DFT results

Compound & Space group & Method & Remark & Result \\
\hline
Ba$_6$As$_3$O & Cmc2$_1$ & r2SCAN+rVV10 & metallic, and in good metals electrons carry most of the heat & Pugh ratio (K/G) 2.88; P-wave velocity V$_P$ 2.97 km s⁻¹; S-wave velocity V$_S$ 1.45 km s⁻¹; mean sound speed 1.63 km s⁻¹; Debye temperature 144 K; theoretical minimum κ$_L$ 0.29 W/(m·K) \\
Pt-Au compound PtAu$_3$ & R$\bar{3}$m & r2SCAN & - & optical reflectivity R at 450 nm 55 %; optical reflectivity R at 550 nm 62 %; optical reflectivity R at 633 nm 64 %; optical reflectivity R at 650 nm 65 % \\
KLiPaSe$_3$ (potassium lithium protactinium selenide) & Cmcm & r2SCAN+rVV10 & - & shortest Li–Se bond length 2.51 Å; shortest Pa–Se bond length 2.87 Å; shortest K–Se bond length 3.31 Å \\
Rb4Sm3NpS8 & R-3m & r2SCAN+rVV10 & - & electron effective mass m* 0.56 m_0 \\
Ac6PuO12 & R-3 & r2SCAN & - & on-site magnetic moment m_Pu 2.12 μ_B \\
CsYCo$_2$Br$_8$ (cesium yttrium cobalt bromide) & C2/m & HSE06 & - & calculated band gap E$_g$ 3.8 eV \\
ordered BeBr$_{1.5}$Cl$_{0.5}$ & Cm & r2SCAN + SOC & - & spin-splitting energy ΔE (VB) 26 meV; CB spin splitting 0.00 meV \\
HfTiInC (hafnium titanium indium carbide) & P$\bar{3}$m1 & r2SCAN & - & DOS(E$_F$) 0.27 per eV per atom \\
CuZnSnO$_4$ (copper zinc tin oxide) & Imma & r2SCAN+U & - & average atomic basin volume of copper from Bader analysis 9.2 Å3; average atomic basin volume of zinc from Bader analysis 11.1 Å3; average atomic basin volume of tin from Bader analysis 9.7 Å3; average atomic basin volume of oxygen from Bader analysis 12.7 Å3 \\
AgZn2Al & R3m & r2SCAN & metallic, and in good metals electrons carry most of the heat & Pugh ratio (K/G) 3.88; P-wave velocity V$_P$ 4.23 km s⁻¹; S-wave velocity V$_S$ 1.85 km s⁻¹; mean sound speed 2.09 km s⁻¹; Debye temperature 250 K; theoretical minimum κ$_L$ 0.71 W/(m·K) \\
Mn-Pd-Cu compound Mn$_2$Pd$_3$Cu$_2$ & C2/m & r2SCAN & - & N_3d(E$_F$) of Mn in states/(eV·Mn atom) 0.23; N_4d(E$_F$) of Pd in states/(eV·Pd atom) 0.23; N_3d(E$_F$) of Cu in states/(eV·Cu atom) 0.12 \\
K$_2$Tl(HF$_2$)F$_4$ & P$\bar{1}$ & r2SCAN & - & shortest H–F bond length 1.13 Å; shortest Tl–F bond length 2.11 Å; shortest K–F bond length 2.59 Å \\
monoclinic strontium metaniobate & - & r2SCAN & - & Nb 4d electron count per atom (filled states) 2.5; occupied Nb 4d band centre relative to the VBM -3.29 eV; O 2p electron count per atom (filled states) 4.9; occupied O 2p band centre relative to the VBM -1.90 eV \\
Sr-Ca-Mg compound SrCaMg & I4mm & r2SCAN & - & average interband contribution to Im(ε) in the 800–2500 nm range 21 \\
ordered Ba$_{0.5}$Sr$_{0.5}$Zn$_2$ & Imm2 & r2SCAN & - & formation energy from the elements -0.2 eV/atom \\
ordered SnSe$_{0.8}$S$_{0.2}$ & I4/mmm & r2SCAN+rVV10 & - & incompressibility 56 GPa \\
Ca$_4$P$_6$O$_{19}$ & P$\bar{1}$ & HSE06 & - & calculated band gap E$_g$ 7.4 eV \\
Ti3NiAl2O & Fd-3m & r2SCAN & - & average atomic basin volume of titanium from Bader analysis 11.2 Å3; average atomic basin volume of nickel from Bader analysis 23.8 Å3; average atomic basin volume of aluminum from Bader analysis 11.6 Å3; average atomic basin volume of oxygen from Bader analysis 10.0 Å3 \\
In-Ga compound In$_7$Ga$_2$ & P$\bar{3}$1m & r2SCAN & - & optical reflectivity R at 450 nm 86 %; optical reflectivity R at 550 nm 86 %; optical reflectivity R at 633 nm 76 %; optical reflectivity R at 650 nm 75 % \\
Y-Cu-Al compound Y$_5$Cu$_2$Al & I4/mcm & r2SCAN & - & mean Bader effective charge Q$_B$ of Y 1.28 e; mean Bader effective charge Q$_B$ of Cu -1.91 e; mean Bader effective charge Q$_B$ of Al -2.49 e \\
KSn(C$_2$O$_4$)F & P2$_1$/c & r2SCAN+rVV10 & - & formation energy from the elements -1.7 eV/atom \\
K2ZnGeO4 & Pca21 & r2SCAN & - & K 3p electron count per atom (filled states) 6.0; occupied K 3p band centre relative to the VBM -11.87 eV; Zn 3d electron count per atom (filled states) 9.9; occupied Zn 3d band centre relative to the VBM -3.87 eV; Ge 4s electron count per atom (filled states) 0.5; occupied Ge 4s band centre relative to the VBM -6.57 eV \\
Y4Ga2O & P21/m & r2SCAN & - & stiffness matrix element C$_{44}$ 43.7 GPa; stiffness matrix element C$_{55}$ 41.4 GPa; stiffness matrix element C$_{66}$ 24.5 GPa; stiffness matrix element C$_{15}$ -28.8 GPa; stiffness matrix element C$_{25}$ -0.8 GPa; stiffness matrix element C$_{35}$ 23.3 GPa \\
Fr3RhCl6 & C2/m & r2SCAN+rVV10 & - & average atomic basin volume of francium from Bader analysis 44.0 Å3; average atomic basin volume of rhodium from Bader analysis 13.2 Å3; average atomic basin volume of chlorine from Bader analysis 32.3 Å3 \\